Within RPBE ΔSCF on r²SCAN+rVV10 geometries, a surface Ru atom (bonded to 6 Al and 4 Ru, and to Cl of the adsorbate; level with the adsorbate-free surface's top heavy atom; one of 2 alike) beside reacted InCl3 (split into ClIn (on Ru) and 2 × Cl (on Al and Ru)) on RuAl(110) (clean surface) (areal coverage of 1.00 per square nanometer) (remark: its lab check passed, but had no case like this; other products may be lower) is found to have a Ru 3d5/2 core-level shift with respect to the substrate line of -0.01 eV.